Calculations on monoclinic Sc6Ir3RhCu2 (Cm, No. 8) with r²SCAN yield a V/N of 16.8 Å³/atom. With SCAN+rVV10, we obtain for a neutral Ga vacancy (site 3 of 5) in In3Ga5Se8 (P3m1) (64-atom cell, from the pure elements) (remark: doubtful: it includes the strain energy of another functional's geometry) a ΔEf of 2.37 eV. With HSE, we obtain for Hf6Sn2Ge (P-62m) an average DOS within approximately ±0.2 eV of the Fermi level of 0.280 states/eV per atom. With GGA-PBEsol, we obtain for the (10-10) surface of Zr2Ni4ZnAl (P-3m1) (10.5 Å film) a surface energy σ of 2.52 J m⁻². Calculations on orthorhombic Ti2NbP (Cmcm, No. 63) with HSE yield a calculated electronic band gap of 0.00 eV. With r²SCAN, we obtain for a (010) slab of orthorhombic SrCrMn2F8 (Cmmm, No. 65) (d_slab = 11.1 Å) (remark: not the ground state) a surface energy σ of 0.36 J m⁻². With HSE, we obtain for the (110) surface of Mg5Pd4Sn (P4/mmm) (8.8 Å film) an average DOS within approximately ±0.2 eV of the Fermi level of 0.291 states/eV per atom. Calculations on a neutral In vacancy (site 3 of 3) in orthorhombic In3GaAl3P7 (Imm2, No. 44) (28-atom simulation cell) with rev-vdW-DF2 yield a calculated largest Eg near the Fermi energy of 0.974 eV and a calculated highest occupied to lowest unoccupied eigenvalue gap of 0.000 eV. With r²SCAN, we obtain for Te incorporated on the Se sublattice in cubic ordered Mg0.25Zn0.75Se (P-43m, No. 215) (1/16 substitution) a lattice parameter a of 5.766 Å, an average bond length at the dopant site (4 nearest neighbors) of 2.637 Å and a lattice volume change on a per-atom basis of 1.526 %. Calculations on the (100) surface of SrRhNiSb2 (P4/nmm) (6.7 Å film) with HLE17 yield an average DOS within approximately ±0.2 eV of the Fermi level of 0.627 states/eV per atom. Calculations on W incorporated on the Ir sublattice (site 1 of 2) in orthorhombic TaIr (Pmma, No. 51) (1/12 substitution) with HSE yield an average DOS within approximately ±0.4 eV of the Fermi level of 0.578 states/eV per atom. Calculations on a (110) slab of orthorhombic MgSc2In (Pmmm, No. 47) (d_slab = 7.7 Å) with vdW-DF-cx yield an average DOS within approximately ±0.2 eV of the Fermi level of 1.349 states/eV per atom. Calculations on neutral antisite Cl on the Os sublattice in a sheet of OsO2Cl2 (20-atom simulation cell) with HSE (remark: doubtful) yield an average DOS within approximately ±0.4 eV of the Fermi level of 0.400 states/eV per atom. Calculations on monoclinic ordered In0.2Ga0.8P0.8As0.2 (Cm, No. 8) with PET-MAD-S 1.6 (machine-learned potential) yield a VRH shear modulus G of 43.87 GPa, a VRH Young's modulus of 109.4 GPa, a Hill-averaged Poisson ratio of 0.247, an empirical-model Hv of 6.624 GPa, a longitudinal wave velocity of the polycrystalline aggregate of 5.369 km/s and a transverse sound velocity vt of the polycrystalline aggregate of 3.113 km/s. With BLYP, we obtain for the (100) surface of LaNiGe (P4/nmm) (8.4 Å film) (remark: doubtful: it includes the strain energy of another functional's geometry) a surface energy σ of 0.73 J m⁻². With GGA-PBEsol, we obtain for the (100) surface of CoPt2Ni4 (C2/m) (8.4 Å film) a calculated electronic band gap of 0.00 eV. Calculations on neutral antisite Rh on the Si sublattice in tetragonal YRh4Si2 (P4_2/mnm, No. 136) (28-atom simulation cell) with r2SCAN+SOC yield an average DOS within approximately ±0.4 eV of the Fermi level of 0.649 states/eV per atom. Calculations on MgZrF6 (Fm-3m) with AM05 yield a calculated largest Eg near the Fermi energy of 6.877 eV and a calculated highest occupied to lowest unoccupied eigenvalue gap of 6.877 eV. With r²SCAN, we obtain for P incorporated on the O sublattice (next to 2 Pt and 1 Ti) in tetragonal TiPtO4 (I4_1md, No. 109) (1/24 substitution) a calculated largest Eg near the Fermi energy of 0.549 eV and a calculated highest occupied to lowest unoccupied eigenvalue gap of 0.097 eV. Calculations on a (11-20) slab of rhombohedral ordered Cd0.6Hg0.2Zn0.2S (R3m, No. 160) (d_slab = 8.1 Å) with Stillinger-Weber (force field) yield a surface energy σ of 0.89 J m⁻². Experimentally, Zn2SiO4 (willemite, R-3) has a band gap of 5.4 eV. Calculations on zinc orthosilicate-V with HSE yield a calculated largest Eg near the Fermi energy of 4.188 eV and a calculated highest occupied to lowest unoccupied eigenvalue gap of 4.188 eV. Calculations on a neutral Y vacancy (next to 3 Ca, 12 Mg and 1 Y) in CaMg8Y3 (P3m1) (36-atom cell, from the pure elements) with r²SCAN yield a ΔEf of 1.67 eV. Calculations on La incorporated on the Ba sublattice (next to 4 Cl and 2 Si) in monoclinic Ba4SiCl4 (C2/m, No. 12) (1/12 substitution) with r²SCAN yield a lattice parameter a of 15.21 Å, a b-axis length of 4.667 Å, a unit-cell edge length c of 11.67 Å, an average bond length at the dopant site (6 nearest neighbors) of 3.152 Å and a lattice volume change on a per-atom basis of -3.799 %. Calculations on a (110) slab of monoclinic Pd4AuSn (C2/m, No. 12) (d_slab = 14.2 Å) with r2SCAN-L (remark: doubtful: it includes the strain energy of another functional's geometry) yield a surface energy σ of 1.35 J m⁻². Calculations on a (110) film of Y2ZnIn (about 10 Å thick, with Sn for the outermost In) with HSE yield an average DOS within approximately ±0.2 eV of the Fermi level of 0.370 states/eV per atom. Calculations on a (010) slab of monoclinic SrCa5O6 (C2/m, No. 12) (d_slab = 10.3 Å) with GW (G0W0@r2SCAN) yield a calculated electronic band gap of 3.83 eV. Calculations on a neutral La vacancy (next to 3 Bi and 3 Te) in rhombohedral La8SnBi3Te4 (R-3m, No. 166) (vs. pure elements, 32 atoms/cell) with r2SCAN+rVV10 yield a ΔEf of 2.99 eV. With HSE, we obtain for a (110) slab of tetragonal MgMnAu2 (P4/mmm, No. 123) (d_slab = 9.1 Å) an average DOS within approximately ±0.2 eV of the Fermi level of 0.347 states/eV per atom, a DOS spin polarization near EF of -3.84 % and a maximum spin magnetic moment on a single atom of 4.560 μB. With SCAN, we obtain for neutral antisite Al on the Cr sublattice in orthorhombic CrAl (Imma, No. 74) (36-atom simulation cell) (remark: doubtful) an average DOS within approximately ±0.4 eV of the Fermi level of 0.582 states/eV per atom, a DOS spin polarization near EF of -7.14 %, a total spin magnetic moment of the cell of 13.89 μB and a maximum spin magnetic moment on a single atom of 2.297 μB. With PET-OMat-S (machine-learned potential), we obtain for neutral antisite S on the Se sublattice in rhombohedral KBiSSe (R3m, No. 160) (vs. pure elements, 28 atoms/cell) a ΔEf of 0.01 eV. Calculations on the (10-10) surface of TiPo (P63/mmc) (9.7 Å film) with HSE yield a calculated electronic band gap of 0.00 eV. With vdW-DF2, we obtain for a (11-20) slab of rhombohedral Ga5N2PAs2 (R3m, No. 160) (d_slab = 7.3 Å) a CBM depth below vacuum of 4.64 eV.